First-principles data

Zr6Ga2FeN3 (C2/m); MACE-MPA-0 (machine-learned potential); lowest optical phonon at the zone centre (negative if imaginary): 34.95 cm⁻¹
Ga2AlN2P (Imm2); r2SCAN; lowest optical phonon at the zone centre (negative if imaginary): 158.7 cm⁻¹
YPd2Al (P6_3/mmc); HSE12; lowest optical phonon at the zone centre (negative if imaginary): 73.50 cm⁻¹
VAu4 (I4/mmm), +3% equibiaxial strain in (001), other strain components zero; PBEsol; lowest optical phonon at the zone centre (negative if imaginary): 40.37 cm⁻¹